formula; space group; system; theory; remark; result; experiment
CoPdAs6; C2/m, No. 12; As-site Ge (site 3 of 4), 1 in every 24 substituted; HSE06; -; DOS within ~0.4 eV of EF 0.265 states/eV per atom; -
La3Ir3Ga2; Cmcm, No. 63; (110) surface plane, film 7.8 angstroms in thickness; r2SCAN; -; "mean nearest-neighbour distance 2.615 angstrom; height difference between the highest and lowest nuclei in the film 7.014 angstrom; shortest nearest-neighbor distance 2.532 angstrom"; -
Zr10Ga2CdIn3; Fmm2, No. 42; -; PBEsol; -; calculated bandgap energy 0.00 eV; -
FeSn2; I4/mcm; -; mBEEF; "not the ground state; doubtful: it includes the strain energy of another functional's geometry"; E_f 0.02 eV/atom; -
BaCaAg2Zn2; P-3m1; -; PBEsol; -; bulk modulus B0 42 GPa; -
Ba2Pd6CuP; R-3m, No. 166; (11-20) surface plane, film 6.8 angstroms in thickness; HSE06; -; vacuum work function 3.18 eV; -
Sb2SeTe2; P-1, No. 2; neutral antisite Sb on the Te sublattice (site 1 of 3), 30-atom supercell, referenced to the pure elements; rev-vdW-DF2; doubtful: it includes the strain energy of another functional's geometry; formation enthalpy 0.76 eV; -
NdRuAsO; P4/nmm, No. 129; -; PBEsol; -; average volume per atom 16.6 A^3/atom; -
Ta2WSe4Te2; P3m1, No. 156; neutral Se vacancy (site 3 of 4), 36-atom supercell, referenced to the pure elements; BEEF-vdW; doubtful: it includes the strain energy of another functional's geometry; formation enthalpy 2.22 eV; -
Pd2Ag7; P-31m, No. 162; (0001) surface plane, film 13.9 angstroms in thickness; r2SCAN; doubtful; DOS within ~0.2 eV of EF 0.257 states/eV per atom; -
Nb3S4; P63/m, No. 176; -; GFN1-xTB (tight binding); -; DOS within ~0.4 eV of EF 0.954 states/eV per atom; -
Hf4NbC5; I4/m, No. 87; (100) surface plane, film 10.8 angstroms in thickness; HSE06; doubtful; vacuum work function 3.64 eV; -
HfWSi2C4; P3m1, No. 156; -; PET-OMat-S (machine-learned potential); -; average volume per atom 12.5 A^3/atom; -
InSbGeTe4; R3m, No. 160; -; r2SCAN+rVV10; -; "a 4.257 angstrom; lattice parameter c 40.71 angstrom; density ρ 6.390 g/cc; mean nearest-neighbour distance 2.948 angstrom; avg. interlayer spacing 13.57 angstrom"; InSbGeTe4 (trigonal): density 6.4722 g/cm³ (X-ray density from lattice parameters)
Sr2AuZn4Sn3; P-4m2, No. 115; neutral Sn vacancy (4-fold site), supercell of 30 atoms; OFR2; -; DOS within ~0.4 eV of EF 0.380 states/eV per atom; -
Ba2CaPd3Bi4; P-4m2, No. 115; neutral Bi vacancy (site 3 of 3), supercell of 30 atoms; PBEsol; -; DOS within ~0.4 eV of EF 0.492 states/eV per atom; -